First-principles data

Fe6MnP4 (space group P-6m2) by r2SCAN+SOC -> magnetic anisotropy constant 0.84 MJ/m³, magnetic anisotropy energy 0.094 meV per magnetic atom, magnetic anisotropy field 1.7 T, magnetic hardness parameter 0.84, bound on the energy product 294 kJ/m³
AsCrP (space group C2/m) by r²SCAN -> elastic constant (C15) 3.7 GPa, elastic constant (C25) 27.7 GPa
Na3PaS6Sn2 (space group C2/m) by r²SCAN -> vibrational free energy (200 K) 1 meV/atom
PdPtZn (space group Cmmm) by r²SCAN -> field gradient Vzz (Pt) 5.09 ×10²¹ V/m², field gradient's asymmetry (Pt) 0.48
La3NOS2 (space group C2/m), C(O), in the growth that favours it most by r2SCAN with HSE06 band edges -> formation energy with Fermi level at valence band top (charge +1) 0.24 eV
GaIrZn2 (space group P63/mmc), 193Ir Mössbauer effect by r²SCAN -> quadrupole splitting (Ir) -2.41 mm/s, field gradient Vzz (Ir) -15.6 ×10²¹ V/m², field gradient's asymmetry (Ir) 0.00
Fe8VY3 (space group R3m) by r2SCAN+SOC -> magnetic anisotropy constant 0.044 MJ/m³, magnetic anisotropy energy 0.0058 meV per magnetic atom, magnetic anisotropy field 0.13 T, magnetic hardness parameter 0.28, bound on the energy product 75 kJ/m³
MnO4Sr2 (space group I4/mmm) by r²SCAN -> Neel temperature 80 K, mean field temperature 217 K, Curie Weiss temperature -269 K, magnon bandwidth 37 meV, fastest magnon speed 15 km/s; vs experimental value: Néel temperature 170 K (β, K2NiF4 type, approximate)
AsAuO6Te (space group P-31c), negative charge carriers (e⁻) by r2SCAN+SOC (remark: The undoped crystal's own electrons and holes change the coefficient by 10 μV/K or more up to 10²⁰ per cm³ at 300 K, up to 10²⁰ at 600 K and up to 10²⁰ at 900 K, and the second set's often at heavier doping and lower temperature too. Those values, of which some even have their sign reversed, hang on the overlap, and on giving electrons and holes the same relaxation time. r2SCAN can close a real gap) -> Seebeck coefficient at 900 K (doping 1e+18 per cm³) -3 μV/K, Seebeck coefficient at 900 K (doping 1e+19 per cm³) -3 μV/K, Seebeck coefficient at 900 K (doping 1e+20 per cm³) -9 μV/K
FeO5S (space group C2/c) by r2SCAN+SOC -> orbital moments (spins along [1 0 0.42], Fe) 0.005 μB, orbital moments (spins along b, Fe) 0.011 μB
As2Au2NaRb3 (space group Pm) by r2SCAN+rVV10 -> field gradient Vzz (Au) -51.0 ×10²¹ V/m², field gradient's asymmetry (Au) 0.19
Co3Sn2Zr2 (space group R3m) by r2SCAN+SOC -> magnetic anisotropy constant 0.066 MJ/m³, magnetic anisotropy energy 0.016 meV per magnetic atom
PdPt2Cu (space group R-3m) by r²SCAN -> field gradient Vzz (Pt) -4.27 ×10²¹ V/m², field gradient's asymmetry (Pt) 0.00
Co3InTi2 (space group P-3m1) by r2SCAN+SOC -> orbital moments (spins along c, In) 0.003 μB, orbital moments (spins along a, In) 0.003 μB
BaCuFS (space group P4/nmm), Mn(Cu), in the growth that favours it most by r2SCAN with HSE06 band edges -> formation energy with Fermi level in mid gap 1.08 eV
IrPt5Zn6 (space group P2/m) by r²SCAN -> field gradient Vzz (Ir) 19.1 ×10²¹ V/m², field gradient's asymmetry (Ir) 0.23, quadrupole coupling size (Ir) 377 MHz, highest NQR line (Ir) 190 MHz
Rb2CaH4(001)/CaO2(001) heterojunction by r2SCAN+rVV10 with HSE06 band edges (remark: this method missed its lab check) -> conduction offset (film less substrate) 0.10 eV
Ba2Ga6O11 (space group Pnnm), C(O), site 8h at 0.14 0.95 0.16, in the growth that favours it most by r2SCAN with HSE06 band edges (remark: further charges may be stable) -> formation energy with Fermi level at valence band top (charge +3) -2.16 eV, formation energy with Fermi level at valence band top (charge +2) -0.52 eV
FeInIrO6 (space group P-31c), 193Ir Mössbauer effect by r²SCAN -> quadrupole splitting (Ir) 0.55 mm/s, field gradient Vzz (Ir) 3.42 ×10²¹ V/m², field gradient's asymmetry (Ir) 0.55
Co3FeMgO8 (space group C2/m) by r2SCAN+U -> electron density of states mass 13 m_e, effective density of conduction states at 300 K 1.1e+21 per cm³, distance to the next conduction band of its spin 0.00 eV, hole mass 2.5 m_e, hole density of states mass 4.5 m_e, effective density of valence states at 300 K 2.4e+20 per cm³
CoGeSc (space group P4/nmm) by r²SCAN (remark: The state that began with all its spins parallel has lost its moments, and lies 23 meV per spin above this order in r2SCAN, which is far less than parallel spins do in the model. So its spins don't follow the model, and none of these values can be relied on) -> slowest magnon speed 110 km/s
GaNi9Y2 (space group Cmmm) by r2SCAN+SOC -> magnetic anisotropy constant 0.17 MJ/m³, magnetic anisotropy energy 0.058 meV per magnetic atom
a-Sc0.8Si0.2O1.6 on a GaN substrate by r²SCAN (remark: a learned potential made the glass) -> insulator density 3.435 g/cm³, insulator's optical permittivity 3.733
Co8PdS8 (space group Fm-3m), neutral Pd vacancy, Pd-rich by r²SCAN (remark: ends as Co on Pd's site beside a vacancy of Co) -> change of net moment 0.1 μB
Ga2LaPdPt2 (space group P-3m1) by r²SCAN -> field gradient Vzz (Pt) 15.4 ×10²¹ V/m², field gradient's asymmetry (Pt) 0.00
IrMnZr2 (space group P4/mmm), 193Ir Mössbauer effect by r²SCAN -> quadrupole splitting (Ir) 1.83 mm/s, field gradient Vzz (Ir) 11.9 ×10²¹ V/m², field gradient's asymmetry (Ir) 0.00
wurtzite AlN (space group P63mc) by r²SCAN -> strongest Raman line efficiency 37 ×10⁻⁹ per cm per sr, total Raman efficiency 81 ×10⁻⁹ per cm per sr
Br3HgNa (space group P-1) by r2SCAN+rVV10 -> quadrupole coupling size (Hg) 295 MHz, highest NQR line (Hg) 153 MHz
AsISe (space group P21/c) by HSE06+SOC -> undoped Seebeck coefficient (900 K) -468 μV/K
GeO6SrW (space group P312) by r²SCAN -> rms displacement at 298 K (Sr, c) 0.078 Å, rms displacement at 298 K (Sr, perpendicular to c) 0.108 Å, rms displacement at 298 K (Ge, c) 0.091 Å, rms displacement at 298 K (Ge, perpendicular to c) 0.067 Å, rms displacement at 298 K (W, c) 0.108 Å, rms displacement at 298 K (W, perpendicular to c) 0.063 Å
Hf3TaV8 (space group P3m1) by r²SCAN -> log moment slope with log volume 10.7
Au7Mn (space group I4/mmm) by r2SCAN+SOC -> orbital moments (spins along c, Mn) -0.002 μB, orbital moments (spins along a, Mn) 0.005 μB